Computed values

DD-r²SCAN gives germanium substituting for hafnium (Ge<sub>Hf</sub>) in hafnon (HfSiO<sub>4</sub>) (spin state with total moment 1 μB for defect charge +1 and 0 μB for defect charge 0) (remark: such values missed their lab check) a structural relaxation energy of the q = +1 state from the atomic positions of the q = 0 state of 1.12 eV, a dimensionless Huang–Rhys coupling constant S for the defect relaxing in charge state +1 from its charge 0 geometry of 28, an effective harmonic phonon energy of the q = +1 potential energy curve in the +1/0 configuration coordinate diagram of 33 meV, a structural relaxation energy of the q = 0 state from the atomic positions of the q = +1 state of 1.48 eV, a dimensionless Huang–Rhys coupling constant S for the defect relaxing in charge state 0 from its charge +1 geometry of 35 and an effective harmonic phonon energy of the q = 0 potential energy curve in the +1/0 configuration coordinate diagram of 37 meV.
RPBE//rev-vdW-DF2 predicts that adsorbed N<sub>2</sub>H<sub>4</sub> on Rh(211) (cyclopentadienyl precoverage 1.7 nm⁻²) (slab area 1.78 × 10⁻¹⁴ cm² per cell) (remark: the same calculation in rev-vdW-DF2 missed its lab check on clean surfaces; the search may have missed a lower arrangement of the layer) has a chemisorption or physisorption energy (negative if bound) of -0.59 eV.
unimolecular rate theory on ωB97M(2)//PBE0-D3(BJ) gives gaseous Ru(Me-amd)2(CO)2 (10 Pa in 100 Pa of N2, Me-amd: N,N'-dimethylacetamidinate) (remark: the same calculation in ωB97M-V missed its lab check on main-group rates) a log k upper limit (base 10, k in s⁻¹) for total one-step unimolecular decomposition at 100 °C of -6.8, a log k upper limit (base 10, k in s⁻¹) for total one-step unimolecular decomposition at 200 °C of -1.5, a log k upper limit (base 10, k in s⁻¹) for total one-step unimolecular decomposition at 300 °C of 2.0 and a log k upper limit (base 10, k in s⁻¹) for total one-step unimolecular decomposition at 400 °C of 4.4.
CCSD(T)//ωB97X-D3(BJ) gives the gas-phase dissociative electron attachment e⁻ + NbF5(OH2) → NbF5⁻ + H2O (remark: not checked against measurements) a thermochemical threshold at 0 K of -1.08 eV.
DD-PBE0 on HSE06 geometries gives S on Si's site next to Se on Si's site in diamond cubic Si [Fd-3m] (charge +1, spin 1/2, about C3v symmetry, nucleus: S with 3 Si at 2.29 Å, part of the defect, 2.29 Å from the atom with the most spin) (remark: probably depends on the cell's size; sensitive to the k-mesh) a ³³S quadrupolar coupling constant C<sub>Q</sub> of 29.6 MHz and a N↑ − N↓ in the atom's Voronoi cell of 0.022 electrons.
r²SCAN+rVV10 predicts that the band of the Si-O stretch of OH bonded to Si (mixed with the motion of the slab's own bonds; bend of OH bonded to Si; 7 modes per cell) at the reacting site before the step Hf-O-H* + HfCl4 → Hf-O-HfCl3* + HCl (earlier: HfCl4 binds at O-H and loses Cl as HCl, then H2O replaces the grafted group's Cl with OH, releasing HCl (three times)) on low-cristobalite SiO<sub>2</sub>(101) (single-silanol coverage: 4.9 nm⁻²) (computational cell 1.6 nm² in area) has a ⟨d⟩ of the stretching bonds of 1.620 Å, a Cartesian interatomic force constant along the bond of 27.8 eV/Å² and a relative weight of the specified vibration in the band of 60 %.
r²SCAN gives an O atom (bonded to 2 In and 1 Ga; 2.70 Å from the defect) at interstitial H (charge -1; as H on metal; nearest metals In at 1.8 Å, In at 1.9 Å, In at 2.7 Å, In at 3.0 Å and Zn at 3.2 Å) in amorphous In-Ga-Zn oxide (In:Ga:Zn = 3:2:1) (remark: not checked against measurements; a learned potential made the glass; usually not the lowest form at this charge; without the cell's charged background, about 0.2 eV higher per unit of positive charge; with the core hole its sign may differ) an initial-state chemical shift of the O 1s binding energy from its mean in the defect-free film of -0.21 eV and a ΔE<sub>B</sub>(O 1s, initial state) with respect to the same site in the defect-free cell of -0.11 eV.
HSE06 on r²SCAN geometries predicts that an O atom (bonded to 3 Ga; 2.89 Å from the defect) at interstitial H (charge -1; as a hydroxyl; nearest metals Ga at 2.4 Å, Ga at 2.4 Å, Ga at 2.9 Å, Ga at 3.3 Å and Ga at 3.4 Å) in glassy Ga<sub>2</sub>O<sub>3</sub> (remark: such values missed their lab check; a learned potential made the glass; metals trap two of the electrons; includes a lasting rearrangement of the glass) has an oxygen-17 quadrupolar coupling C_Q of 4.57 MHz.